Computed values

Calculations on BaCuAgVS4 (space group C2) with r²SCAN yield a N(E) within ~0.4 eV of E_F of 0.258 states/eV per atom, a spin polarization near the Fermi level of 89.91 %, a highest Γ-point phonon frequency of the simulation cell of 422.1 1/cm and a highest spin moment of any atom of 1.040 μ_B.